Calculated properties

Calculations on Si–N bond cleavage in the silicon nitride cluster model Si(NHSiH$_{3}$)$_{2}$F-NHSiH$_{3}$ by HF with H$_{3}$PO$_{4}$ in aqueous solution (reactants plus 3 explicit H2O, preformed etchant complex conc. 1 M, associative mechanism) with ωB97M-V/SMD//B3LYP-D4 (remark: this method missed its lab check) yield an electronic energy of the fourth intermediate relative to the separated reactants (adduct) of -100.3 kJ/mol, an electronic energy of the fourth transition state relative to the separated reactants (2 H transfers) of -98.1 kJ/mol and an electronic energy of the fifth intermediate relative to the separated reactants (adduct) of -151.2 kJ/mol.